Relaxed structures from a DFT study of these cases:
- an O vacancy with added N near the interface of orthorhombic HfO2(100) on amorphous SiO2
- an O vacancy near the interface of orthorhombic HfO2(100) on amorphous SiO2

They can include metastable forms and reference structures, such as a clean host or a free molecule. Learned potentials proposed many of the starting structures, and made any amorphous part.

A periodic cell (Hf50NO173Si37, charge +1), relaxed in r2SCAN:
261
Lattice="11.2608 0 0 0.0512 11.2991 0 0 0 25.829" pbc="T T T"
O 9.637 7.977 0.007
O 11.161 10.226 0.029
O 6.697 1.076 0.143
O 2.869 6.016 0.178
O 4.936 7.635 0.207
O 9.262 1.906 0.315
O 0.33 6.758 0.336
O 7.231 8.836 0.261
O 4.84 4.125 0.432
O 2.448 10.912 0.39
Hf 2.406 1.835 0.939
Hf 9.073 4.11 0.949
Hf 1.084 4.949 0.945
Hf 3.541 9.276 1.062
Hf 11.245 8.576 1.18
Hf 6.799 10.681 1.242
Hf 4.616 5.869 1.28
Hf 10.422 0.604 1.429
Hf 5.872 2.78 1.356
Hf 8.191 7.375 1.394
O 8.752 10.689 1.745
O 4.22 1.577 1.79
O 10.865 3.674 1.843
O 6.555 6.165 1.869
O 1.847 8.412 1.887
O 7.673 3.305 2.422
O 2.018 3.379 2.438
O 5.317 10.04 2.393
O 0.947 1.075 2.454
O 9.891 7.888 2.548
O 8.861 5.573 2.569
O 4.154 7.863 2.627
O 6.467 0.996 2.721
O 3.228 5.551 2.665
O 10.991 10.179 2.675
O 0.725 6.087 2.949
O 5.293 3.959 3.048
O 7.478 8.609 2.998
O 3.015 10.651 3.037
O 9.766 1.598 3.122
Hf 4.592 0.494 3.593
Hf 0.263 2.818 3.601
Hf 7.032 5.075 3.628
Hf 2.415 7.283 3.593
Hf 9.235 9.643 3.7
Hf 5.625 8.543 3.942
Hf 7.917 1.79 4.003
Hf 3.414 4.034 4.001
Hf 10.266 6.262 3.997
Hf 1.257 10.817 3.971
O 3.472 1.932 4.468
O 10.292 4.194 4.514
O 5.794 6.476 4.469
O 1.232 8.72 4.494
O 8.061 11.031 4.531
O 0.496 1.264 5.03
O 7.266 3.534 5.05
O 9.523 8.054 5.036
O 5.038 10.296 5.018
O 2.727 5.783 5.107
O 1.66 3.512 5.212
O 8.425 5.785 5.189
O 3.912 8.031 5.222
O 6.139 1.272 5.299
O 10.668 10.313 5.266
O 4.644 4.223 5.721
O 0.154 6.479 5.73
O 6.905 8.767 5.684
O 2.434 11.014 5.729
O 9.112 1.989 5.766
Hf 4.553 6.301 6.234
Hf 0.073 8.566 6.246
Hf 2.282 1.766 6.258
Hf 9.066 4.045 6.256
Hf 6.82 10.829 6.257
Hf 10.309 0.599 6.602
Hf 5.824 2.845 6.629
Hf 1.353 5.085 6.631
Hf 8.079 7.377 6.553
Hf 3.624 9.612 6.587
O 6.389 6.18 7.094
O 1.912 8.463 7.111
O 4.1 1.703 7.184
O 10.886 3.932 7.164
O 8.633 10.741 7.166
O 0.82 1.1 7.608
O 9.855 7.894 7.611
O 5.387 10.167 7.646
O 7.596 3.403 7.694
O 3.151 5.596 7.669
O 8.736 5.625 7.8
O 4.271 7.906 7.819
O 10.983 10.141 7.849
O 6.491 1.113 7.931
O 1.98 3.342 7.904
O 0.766 6.2 8.345
O 7.501 8.49 8.329
O 9.723 1.719 8.427
O 5.239 3.9 8.42
O 3.047 10.738 8.361
Hf 2.525 7.339 8.827
Hf 4.705 0.596 8.912
Hf 0.179 2.836 8.913
Hf 6.907 5.19 8.876
Hf 9.185 9.657 8.863
Hf 10.15 6.339 9.113
Hf 1.204 10.772 9.157
Hf 7.861 1.936 9.281
Hf 3.416 3.986 9.307
Hf 5.673 8.633 9.254
O 1.251 8.689 9.619
O 5.642 6.54 9.66
O 10.274 4.293 9.82
O 8.283 11.217 9.921
O 3.505 1.895 9.966
O 0.568 1.202 10.143
O 2.703 5.76 10.229
O 9.6 8.077 10.184
O 5.085 10.382 10.25
O 7.25 3.716 10.383
O 8.371 5.964 10.368
O 3.862 8.116 10.514
O 10.729 10.26 10.468
O 6.138 1.44 10.567
O 1.604 3.449 10.584
O 6.989 8.908 10.906
O 4.627 4.263 11.036
O 11.25 6.447 11.014
O 9.013 2.209 11.111
O 2.296 10.787 11.065
Hf 0.208 8.448 11.329
Hf 4.444 6.341 11.424
Hf 9.802 0.44 11.535
Hf 2.192 1.48 11.486
Hf 8.987 4.28 11.462
Hf 6.664 10.931 11.614
Hf 1.211 5.1 11.806
Hf 8.252 7.617 11.819
Hf 5.897 3.044 12.085
O 6.398 6.385 12.104
Hf 3.432 9.475 12.233
O 1.841 8.285 12.328
O 10.78 3.758 12.474
O 8.366 10.957 12.521
O 9.942 8.793 12.74
N 0.22 1.065 12.81
O 2.936 5.776 12.771
O 3.512 0.956 12.903
O 8.844 5.883 12.95
O 6.096 1.277 13.097
O 4.615 7.695 13.143
O 5.236 10.34 13.062
O 1.818 3.134 13.21
O 7.49 3.865 13.158
O 10.573 0.063 13.487
Si 0.202 2.683 13.473
O 4.484 3.407 13.531
Si 6.12 7.226 13.528
O 7.321 8.269 13.518
O 0.702 5.772 13.681
Si 4.817 0.493 13.765
Si 10.305 9.739 14.034
Si 7.867 5.197 14.1
O 2.9 9.866 14.142
Si 2.167 6.085 14.246
Si 3.103 3.455 14.334
O 6.517 6.018 14.576
O 0.399 9.127 14.592
O 10.979 2.683 14.96
O 2.772 4.839 15.095
O 2.38 7.427 15.082
Si 1.948 8.992 15.081
O 9.186 9.759 15.182
O 4.785 0.689 15.382
O 2.829 2.301 15.435
O 8.755 5 15.423
O 0.442 0.32 16.058
Si 4.094 1.839 16.335
Si 11.028 1.756 16.291
O 9.558 7.397 16.311
O 5.005 3.195 16.468
Si 9.244 8.968 16.62
O 1.878 9.494 16.632
O 9.481 1.522 16.691
Si 9.431 5.819 16.662
O 10.809 5.054 17.043
O 7.458 3.132 17.221
Si 0.675 10.431 17.169
O 0.544 2.64 17.392
O 7.827 9.133 17.431
O 10.528 9.62 17.388
Si 5.998 3.644 17.67
O 3.676 1.409 17.842
Si 8.618 2.23 17.86
O 8.599 5.681 18.019
Si 11.033 3.859 18.133
O 6.069 5.221 18.065
O 1.069 11.184 18.542
O 7.91 1.073 18.726
O 9.643 3.193 18.681
Si 7.31 5.847 18.945
Si 7.077 8.931 18.892
O 5.526 2.827 18.978
O 5.458 9.094 19.155
Si 4.25 1.893 19.303
O 0.666 4.364 19.345
O 7.28 7.401 19.322
O 1.274 6.94 19.697
O 10.012 0.057 19.826
Si 8.426 0.14 19.938
O 7.805 9.977 19.887
Si 0.332 10.941 19.962
O 4.753 0.599 20.104
O 0.445 9.365 20.208
O 3.275 2.689 20.346
O 7.458 5.043 20.332
Si 1.172 5.469 20.371
O 3.047 8.813 20.376
Si 1.535 8.264 20.603
Si 4.662 8.826 20.571
O 2.643 5.132 20.918
O 0.931 0.503 21.144
O 5.087 4.35 21.172
O 8.071 0.874 21.308
O 5.126 7.457 21.309
Si 3.57 3.92 21.4
Si 6.595 4.625 21.631
Si 4.701 0.223 21.683
O 0.183 5.531 21.655
O 5.067 9.949 21.673
O 1.15 7.915 22.142
O 7.261 3.282 22.214
O 3.261 0.488 22.309
Si 7.269 1.689 22.409
Si 1.69 0.695 22.539
O 5.768 1.102 22.518
O 6.506 5.796 22.754
Si 0.469 6.605 22.835
Si 5.444 7.022 22.84
O 3.39 3.677 23.002
O 1.393 2.163 23.153
O 4.082 6.662 23.626
O 1.263 10.896 23.646
O 10.361 6.769 23.671
O 6.153 8.219 23.704
O 8.101 1.431 23.778
O 1.607 6.152 23.876
Si 2.532 2.861 24.112
Si 2.821 6.93 24.639
O 3.327 1.74 24.946
O 2.643 8.463 25.134
Si 5.863 8.671 25.208
Si 1.15 11.067 25.229
Si 7.897 1.927 25.267
Si 10.139 6.428 25.251
O 1.889 3.576 25.482
O 10.632 4.773 25.503
O 7.401 3.424 25.628
O 5.19 10.095 25.602
O 0.588 1.234 25.759
O 8.593 5.882 25.797

A periodic cell (Hf50NO173Si37, charge +2, net moment 1 μB), relaxed in r2SCAN:
261
Lattice="11.2608 0 0 0.0512 11.2991 0 0 0 25.829" pbc="T T T"
O 11.15 10.239 0.028
O 6.701 1.084 0.13
O 2.859 6.025 0.14
O 4.928 7.657 0.201
O 9.263 1.908 0.305
O 0.329 6.764 0.31
O 7.229 8.85 0.269
O 4.84 4.134 0.428
O 2.439 10.922 0.384
Hf 2.406 1.842 0.929
Hf 9.072 4.112 0.935
Hf 1.081 4.957 0.923
Hf 3.535 9.285 1.043
Hf 4.606 5.885 1.25
Hf 11.241 8.579 1.163
Hf 6.796 10.695 1.236
Hf 5.877 2.785 1.34
Hf 10.422 0.611 1.423
Hf 8.189 7.378 1.383
O 4.22 1.588 1.79
O 10.864 3.687 1.84
O 8.748 10.7 1.751
O 6.543 6.173 1.861
O 1.843 8.42 1.878
O 7.672 3.315 2.412
O 2.02 3.388 2.438
O 5.316 10.057 2.393
O 0.942 1.088 2.46
O 9.887 7.898 2.537
O 3.228 5.564 2.645
O 8.855 5.582 2.567
O 4.151 7.88 2.624
O 6.469 1.011 2.717
O 10.994 10.186 2.67
O 0.722 6.104 2.944
O 7.477 8.609 3.002
O 3.011 10.67 3.045
O 9.767 1.61 3.124
O 5.294 3.956 3.052
Hf 4.59 0.508 3.584
Hf 0.264 2.833 3.591
Hf 7.024 5.085 3.613
Hf 2.411 7.295 3.577
Hf 9.229 9.656 3.684
Hf 5.622 8.556 3.932
Hf 7.919 1.8 3.994
Hf 3.416 4.047 3.986
Hf 10.262 6.275 3.985
Hf 1.252 10.833 3.966
O 3.472 1.943 4.481
O 10.294 4.208 4.517
O 5.793 6.487 4.47
O 1.238 8.736 4.494
O 8.056 11.042 4.53
O 0.497 1.283 5.046
O 7.27 3.544 5.045
O 9.526 8.067 5.03
O 5.035 10.31 5.017
O 2.729 5.796 5.095
O 1.661 3.53 5.214
O 8.42 5.799 5.189
O 3.916 8.047 5.228
O 6.132 1.285 5.301
O 10.659 10.332 5.255
O 4.645 4.235 5.724
O 0.149 6.491 5.734
O 6.903 8.783 5.688
O 2.425 11.031 5.747
O 9.112 2.001 5.772
Hf 9.069 4.06 6.242
Hf 4.551 6.311 6.223
Hf 0.074 8.586 6.229
Hf 2.285 1.786 6.253
Hf 6.814 10.842 6.25
Hf 8.075 7.393 6.539
Hf 10.318 0.612 6.591
Hf 5.833 2.856 6.616
Hf 1.357 5.103 6.622
Hf 3.627 9.628 6.579
O 6.384 6.199 7.106
O 1.917 8.461 7.103
O 4.088 1.747 7.217
O 10.882 3.944 7.177
O 8.632 10.77 7.168
O 0.823 1.125 7.649
O 9.848 7.926 7.606
O 5.377 10.191 7.644
O 7.603 3.421 7.693
O 3.15 5.615 7.66
O 8.742 5.647 7.802
O 4.274 7.929 7.837
O 11.011 10.16 7.823
O 6.479 1.135 7.937
O 1.973 3.362 7.907
O 7.491 8.506 8.338
O 9.722 1.723 8.445
O 5.261 3.912 8.429
O 0.77 6.226 8.359
O 3.041 10.745 8.385
Hf 2.519 7.38 8.804
Hf 9.19 9.679 8.835
Hf 4.689 0.609 8.928
Hf 0.168 2.845 8.905
Hf 6.915 5.211 8.866
Hf 10.147 6.379 9.103
Hf 1.2 10.826 9.168
Hf 7.849 1.949 9.27
Hf 3.45 3.946 9.274
Hf 5.675 8.655 9.26
O 1.265 8.74 9.623
O 5.645 6.553 9.695
O 10.336 4.343 9.841
O 8.245 11.226 9.945
O 3.474 1.88 10.018
O 0.528 1.232 10.242
O 2.731 5.758 10.195
O 9.58 8.094 10.177
O 5.122 10.403 10.247
O 7.255 3.731 10.374
O 8.378 5.962 10.368
O 10.665 10.292 10.37
O 6.15 1.448 10.58
O 1.623 3.467 10.552
O 3.852 8.12 10.561
O 6.978 8.915 10.94
O 11.268 6.523 11.024
O 9.04 2.252 11.106
O 4.604 4.261 11.058
O 2.273 10.813 11.14
Hf 0.172 8.556 11.309
Hf 4.458 6.336 11.43
Hf 9.775 0.456 11.503
Hf 9.009 4.297 11.458
Hf 2.138 1.516 11.6
Hf 1.275 5.144 11.569
Hf 6.676 10.922 11.634
Hf 8.221 7.585 11.811
Hf 5.948 3.031 12.055
O 6.388 6.34 12.131
Hf 3.352 9.44 12.28
O 10.876 3.955 12.438
O 1.76 8.259 12.35
O 8.422 11.001 12.576
O 9.872 8.584 12.75
O 2.755 5.859 12.78
N 0.196 0.76 12.856
O 3.489 1.034 12.989
O 8.851 5.866 12.961
O 11.129 10.703 13.027
O 6.103 1.248 13.088
O 5.163 10.341 13.051
O 7.54 3.832 13.157
O 4.587 7.61 13.202
O 1.907 3.284 13.282
O 4.62 3.422 13.534
O 7.284 8.244 13.526
Si 6.111 7.176 13.565
Si 4.814 0.498 13.778
Si 0.386 3.793 13.842
Si 10.274 9.524 14.015
Si 7.885 5.162 14.112
O 0.72 5.371 14.172
O 2.779 9.805 14.179
Si 3.268 3.449 14.354
Si 2.26 6.013 14.363
O 6.538 5.971 14.602
O 0.278 8.862 14.723
O 11.024 2.712 14.783
O 3.084 4.868 15.121
Si 1.851 8.936 15.149
O 9.142 9.75 15.122
O 2.319 7.372 15.161
O 4.804 0.661 15.399
O 8.812 4.992 15.418
O 2.9 2.324 15.451
O 0.388 0.335 15.922
Si 11.054 1.816 16.145
O 9.488 7.417 16.344
Si 4.135 1.81 16.374
O 9.503 1.632 16.533
O 5.062 3.152 16.505
Si 9.165 9.001 16.599
Si 9.424 5.834 16.69
O 1.774 9.525 16.666
O 10.831 5.1 17.038
Si 0.568 10.509 17.124
O 0.597 2.708 17.223
O 7.501 3.139 17.26
O 7.743 9.171 17.383
O 10.416 9.715 17.358
Si 6.037 3.613 17.72
Si 8.692 2.22 17.804
O 3.695 1.388 17.872
O 8.607 5.63 18.042
Si 11.095 3.862 18.081
O 6.076 5.189 18.113
O 0.842 0.059 18.458
O 8.068 0.989 18.62
O 9.741 3.144 18.638
Si 7.049 8.94 18.868
O 5.578 2.766 19.014
Si 7.32 5.841 18.97
O 5.439 9.085 19.155
Si 4.276 1.866 19.339
O 0.741 4.334 19.297
O 7.296 7.409 19.269
O 1.309 6.911 19.654
Si 8.432 0.124 19.934
O 7.789 9.973 19.861
Si 0.346 10.961 19.936
O 0.558 9.378 19.998
O 10.06 11.287 20.047
O 4.748 0.565 20.14
Si 1.197 5.449 20.345
O 3.308 2.684 20.366
O 7.483 5.078 20.377
O 3.077 8.766 20.415
Si 1.546 8.251 20.541
Si 4.685 8.808 20.59
O 2.654 5.125 20.927
O 1.036 0.469 21.099
O 7.958 0.942 21.214
O 5.105 4.373 21.169
O 5.186 7.441 21.306
Si 3.595 3.926 21.41
O 0.182 5.527 21.609
Si 4.716 0.196 21.722
Si 6.604 4.642 21.663
O 5.097 9.925 21.696
O 1.036 7.959 22.058
O 7.248 3.297 22.257
O 3.286 0.445 22.37
Si 7.249 1.702 22.408
Si 1.715 0.678 22.533
O 5.759 1.099 22.562
O 6.51 5.794 22.802
Si 0.433 6.625 22.78
Si 5.464 7.031 22.851
O 3.416 3.686 23.012
O 1.42 2.155 23.131
O 4.083 6.698 23.614
O 10.337 6.752 23.643
O 1.235 10.901 23.638
O 6.173 8.23 23.71
O 8.116 1.418 23.755
O 1.598 6.216 23.813
Si 2.544 2.861 24.102
Si 2.807 6.956 24.609
O 3.335 1.749 24.952
O 2.634 8.483 25.126
Si 7.905 1.926 25.244
Si 10.133 6.429 25.229
Si 5.866 8.689 25.205
Si 1.139 11.077 25.221
O 1.886 3.581 25.468
O 10.63 4.776 25.491
O 7.406 3.424 25.609
O 5.191 10.112 25.6
O 0.585 1.245 25.758
O 8.591 5.884 25.792
O 9.633 7.979 25.82

A periodic cell (Hf50NO173Si37, charge +1), relaxed in r2SCAN:
261
Lattice="11.2608 0 0 0.0512 11.2991 0 0 0 25.829" pbc="T T T"
O 9.626 7.967 0.01
O 11.155 10.217 0.025
O 6.7 1.055 0.143
O 2.848 6.009 0.171
O 4.921 7.639 0.205
O 9.264 1.874 0.286
O 0.313 6.741 0.332
O 7.222 8.825 0.265
O 4.844 4.11 0.431
O 2.438 10.908 0.382
Hf 2.409 1.82 0.926
Hf 9.07 4.085 0.929
Hf 1.072 4.929 0.929
Hf 3.536 9.285 1.079
Hf 11.247 8.564 1.171
Hf 6.807 10.667 1.248
Hf 5.878 2.76 1.347
Hf 4.614 5.865 1.254
Hf 10.425 0.591 1.422
Hf 8.191 7.36 1.394
O 8.758 10.674 1.75
O 4.229 1.553 1.776
O 10.861 3.647 1.827
O 6.549 6.151 1.865
O 1.844 8.396 1.889
O 0.954 1.059 2.446
O 7.684 3.282 2.41
O 2.024 3.368 2.421
O 5.326 10.023 2.398
O 9.899 7.87 2.544
O 8.864 5.554 2.555
O 4.155 7.854 2.624
O 6.476 0.978 2.73
O 3.258 5.536 2.659
O 10.997 10.165 2.673
O 0.736 6.058 2.936
O 7.489 8.597 2.996
O 3.022 10.633 3.017
O 9.772 1.58 3.12
O 5.311 3.917 3.052
Hf 4.598 0.475 3.586
Hf 0.274 2.8 3.59
Hf 7.041 5.052 3.615
Hf 2.422 7.262 3.584
Hf 9.246 9.626 3.697
Hf 5.635 8.523 3.936
Hf 7.931 1.768 4.009
Hf 3.431 4.013 3.986
Hf 10.275 6.242 3.984
Hf 1.264 10.801 3.966
O 3.481 1.913 4.452
O 10.302 4.174 4.507
O 5.81 6.457 4.459
O 1.243 8.706 4.489
O 8.085 11.014 4.549
O 0.508 1.247 5.022
O 9.537 8.037 5.028
O 5.054 10.281 5.012
O 7.284 3.515 5.05
O 2.742 5.759 5.091
O 1.67 3.493 5.19
O 8.438 5.768 5.17
O 3.923 8.008 5.208
O 6.166 1.251 5.317
O 10.675 10.299 5.277
O 4.66 4.195 5.713
O 0.168 6.462 5.714
O 6.921 8.754 5.679
O 2.454 10.999 5.708
O 9.129 1.967 5.779
Hf 2.29 1.752 6.244
Hf 9.078 4.028 6.246
Hf 4.571 6.276 6.219
Hf 0.086 8.55 6.242
Hf 6.841 10.811 6.269
Hf 8.098 7.36 6.541
Hf 10.325 0.578 6.622
Hf 5.847 2.826 6.634
Hf 1.376 5.065 6.608
Hf 3.654 9.598 6.56
O 6.406 6.154 7.081
O 1.928 8.469 7.104
O 4.123 1.681 7.159
O 10.896 3.907 7.161
O 8.632 10.748 7.232
O 0.841 1.083 7.598
O 3.164 5.588 7.643
O 9.871 7.885 7.6
O 5.411 10.148 7.643
O 7.625 3.374 7.71
O 8.749 5.609 7.77
O 4.3 7.886 7.788
O 1.994 3.334 7.868
O 10.999 10.122 7.859
O 6.502 1.101 7.978
O 0.788 6.182 8.314
O 7.527 8.473 8.309
O 3.094 10.707 8.32
O 5.253 3.888 8.411
O 9.732 1.671 8.478
Hf 2.543 7.334 8.799
Hf 4.678 0.622 8.912
Hf 0.2 2.83 8.901
Hf 6.93 5.154 8.858
Hf 9.22 9.64 8.895
Hf 10.179 6.296 9.081
Hf 5.703 8.617 9.204
Hf 1.276 10.709 9.154
Hf 7.875 1.929 9.338
Hf 3.426 3.958 9.294
O 5.7 6.54 9.646
O 1.273 8.655 9.628
O 10.238 4.245 9.787
O 3.469 1.924 9.885
O 0.569 1.132 10.104
O 9.595 8.023 10.133
O 2.743 5.768 10.2
O 8.346 11.207 10.154
O 8.377 5.903 10.34
O 5.189 10.393 10.258
O 7.224 3.687 10.404
O 1.579 3.478 10.548
O 3.904 8.123 10.459
O 10.762 10.193 10.461
O 6.117 1.406 10.579
O 7.071 8.964 10.846
O 11.279 6.442 10.939
O 4.608 4.251 11.05
O 2.503 10.82 10.951
O 9 2.202 11.182
Hf 4.468 6.35 11.394
Hf 0.175 8.422 11.357
Hf 10.146 0.567 11.488
Hf 2.138 1.514 11.54
Hf 8.998 4.264 11.487
Hf 6.67 10.919 11.525
Hf 8.226 7.526 11.724
Hf 1.297 5.182 11.764
Hf 5.877 3.055 12.141
O 6.384 6.387 12.109
Hf 3.441 9.479 12.182
O 1.852 8.29 12.274
O 10.813 4.045 12.48
N 0.191 1.703 12.587
O 0.768 0.392 12.717
O 9.818 8.448 12.704
O 3.745 1.313 12.787
O 2.98 5.906 12.756
O 8.813 5.885 12.95
O 5.195 10.44 13.005
O 9.347 10.913 13.017
O 6.314 1.242 13.108
O 4.625 7.772 13.108
O 7.473 3.893 13.193
O 1.962 3.457 13.253
O 7.278 8.38 13.377
Si 0.339 3.084 13.511
Si 6.123 7.299 13.501
O 0.737 5.889 13.638
Si 4.9 0.617 13.711
O 4.651 3.64 13.658
Si 9.867 9.618 13.874
O 2.764 10.062 13.983
Si 7.856 5.235 14.125
Si 2.177 6.284 14.205
O 0.172 9.463 14.288
Si 3.225 3.731 14.387
O 6.552 6.141 14.586
Si 1.705 9.234 14.861
O 11.147 3.004 15.004
O 2.209 7.687 14.95
O 2.879 5.132 15.125
O 8.932 9.518 15.17
O 4.782 0.829 15.324
O 2.879 2.534 15.431
O 8.738 5.053 15.46
O 0.301 0.484 15.938
Si 11.02 1.959 16.229
Si 4.103 1.96 16.318
O 1.638 9.65 16.435
O 9.444 1.809 16.542
O 5.024 3.298 16.535
O 9.627 7.384 16.461
Si 9.409 5.81 16.745
Si 9.147 8.924 16.657
O 10.769 5.032 17.143
Si 0.494 10.594 17.052
O 7.448 3.242 17.324
O 10.351 9.796 17.315
O 0.55 2.659 17.444
O 7.742 9.04 17.485
O 3.665 1.47 17.805
Si 8.621 2.292 17.843
Si 5.982 3.705 17.775
O 8.545 5.688 18.083
Si 11.028 3.84 18.223
O 6.02 5.267 18.228
O 0.923 11.292 18.446
O 7.985 1.013 18.584
O 9.647 3.155 18.769
O 5.53 2.798 19.03
Si 7.035 8.907 18.959
Si 7.304 5.867 19.066
O 5.411 9.028 19.168
Si 4.219 1.893 19.296
O 0.682 4.318 19.424
O 7.31 7.414 19.484
O 1.258 6.91 19.693
O 9.971 0.018 19.936
Si 8.392 0.168 19.9
O 7.719 10.029 19.898
Si 0.304 10.948 19.903
O 0.461 9.362 20.044
O 4.665 0.563 20.073
O 3.266 2.705 20.349
O 7.488 5.03 20.43
Si 1.177 5.46 20.408
O 3.014 8.789 20.395
Si 1.491 8.261 20.561
Si 4.623 8.793 20.588
O 2.652 5.152 20.954
O 0.965 0.455 21.093
O 7.99 1.019 21.188
O 5.093 4.356 21.199
O 5.089 7.431 21.333
Si 3.573 3.925 21.412
Si 4.668 0.202 21.659
Si 6.585 4.631 21.708
O 0.173 5.536 21.676
O 5.047 9.932 21.664
O 1.033 7.971 22.096
O 3.247 0.463 22.323
O 7.218 3.301 22.344
Si 7.23 1.699 22.401
Si 1.673 0.671 22.513
O 5.736 1.095 22.477
O 6.484 5.811 22.816
Si 0.424 6.646 22.826
Si 5.42 7.031 22.867
O 3.382 3.666 23.008
O 1.379 2.143 23.124
O 1.232 10.886 23.631
O 4.062 6.671 23.654
O 10.319 6.774 23.669
O 6.128 8.245 23.704
O 8.07 1.36 23.752
O 1.58 6.221 23.856
Si 2.513 2.837 24.095
Si 2.796 6.95 24.65
O 3.312 1.721 24.93
Si 7.896 1.891 25.24
Si 10.122 6.416 25.247
O 2.621 8.478 25.153
Si 5.85 8.679 25.214
Si 1.142 11.058 25.216
O 1.877 3.562 25.462
O 10.623 4.76 25.486
O 7.406 3.393 25.604
O 5.182 10.1 25.619
O 0.584 1.225 25.75
O 8.582 5.866 25.793
